compound & case & theory & remark & ⁶⁷Zn NMR quadrupolar coupling parameter C_Q [MHz] \\
\hline
amorphous InGaZnO$_4$ quenched at 3 K/ps & Zn atom (bonded to 4 O; 2.43 Å from the defect) at interstitial H (charge -1; as H on metal; nearest metals Ga at 1.6 Å, Zn at 2.0 Å, Zn at 2.4 Å, Ga at 3.1 Å and Zn at 3.1 Å) & LAK on r2SCAN geometries & such values missed their lab check; a learned potential made the glass; usually not the lowest form at this charge & 22.0 \\